DFT results

the Fe-Rh-Pt compound Fe5RhPt4 (space group Pmmm, orthorhombic) was studied in r²SCAN, where its fractional change in magnetic moment per fractional change in volume equals 0.44 and its modulus of hydrostatic compression equals 215 GPa.